Simulation summary

formula	space group	method	m$_{e}$* [m₀]
Ag$_{2}$MgCl$_{2}$Br$_{2}$	Cmmm, #65	PBEsol	0.27
mercury indium sulfide	I-4, #82	r²SCAN	0.19